r2SCAN meta-GGA predicts that UFe2P2 (space group I4/mmm, no. 139) has an imaginary part of the interband dielectric function at 0.5 eV of 26, an imaginary part of the interband dielectric function at 0.75 eV of 29, an imaginary part of the interband dielectric function at 1 eV of 27, an imaginary part of the interband dielectric function at 1.25 eV of 30, an imaginary part of the interband dielectric function at 1.5 eV of 26 and an imaginary part of the interband dielectric function at 2 eV of 19. r2SCAN meta-GGA predicts that AgZn2In2 (space group P4/mbm) has an unscreened plasma energy of the conduction electrons of 8.46 eV, a lowest principal unscreened plasma frequency of 7.68 eV, a lowest plasmon energy of 10.74 eV, a quasi-static Q_LSPR (−ε1/ε2) at 633 nm of 1.7, a percentage of solar radiation absorbed by an opaque slab of 13 % and a visible light transmittance of a 10 nm film of 15 %. r2SCAN+U predicts that NH4MnF3 (space group Pnma) has a principal component of the electric field gradient at the nitrogen site of -0.25 ×10²¹ V/m², an electric field gradient asymmetry η at the nitrogen nucleus of 0.91, a magnitude of CQ(N) of 0.121 MHz, a frequency of the uppermost N NQR line of 0.119 MHz, a principal component of the electric field gradient at the manganese site of 1.48 ×10²¹ V/m² and an electric field gradient asymmetry η at the manganese nucleus of 0.03. r2SCAN+U shifted to the HSE06 gap predicts that Sr2CeTaO6 (space group P2_1/c, no. 14) has an E_onset (direct absorption, α = 1/μm) of 4.45 eV, a theoretical energy difference ΔE (absorption onset minus band gap) of 1.68 eV, an E_onset (direct absorption, α = 10/μm) of 6.41 eV, an α at 589 nm (direct transitions only) of 0.00 per μm and a photovoltaic efficiency limit of a 0.5 μm film from direct optical transitions of 2.2 %.